r2SCAN molecular dynamics run on rearranged form of bare monoclinic HfO2(001), recoil ejection of Hf from the surface, momentum imparted along the outward normal to Hf lying 0.92 Å below the uppermost atom and held to the surface by 5 Hf-O bonds, 1.06 nm² surface cell at 0 K (remark: not checked against measurements; may be off, as the trajectory didn't conserve energy well; it probably has to squeeze past another atom; from the kinematics of one elastic head-on hit from behind, so not a sputtering threshold) finished: minimum He ion energy needed to transfer the threshold recoil energy = 168 eV, minimum Ne ion energy needed to transfer the threshold recoil energy = 39.4 eV, minimum Ar ion energy needed to transfer the threshold recoil energy = 24.1 eV, minimum Kr ion energy needed to transfer the threshold recoil energy = 16.6 eV, minimum Xe ion energy needed to transfer the threshold recoil energy = 14.7 eV, threshold electron energy for knock-on ejection = 696 keV